First-principles data

PBE+D3(BJ) run on AlB₃N₄ (No. 44) finished: ΔHf = -0.8 eV atom⁻¹
GGA-PBE run on ScTaO₄ (No. 115) (remark: doubtful: it includes the strain energy of another functional's geometry) finished: ΔHf = -3.2 eV atom⁻¹
DFT-LDA run on GeSb₂Te₄ (No. 119) finished: ΔHf = 0.0 eV atom⁻¹ [measured: GeSb2Te4 (phase not stated): formation enthalpy = -92 kJ/mol]
GGA-PBE run on BiRuFe₂O₆ (No. 146) (remark: doubtful: it includes the strain energy of another functional's geometry) finished: ΔHf = -1.1 eV atom⁻¹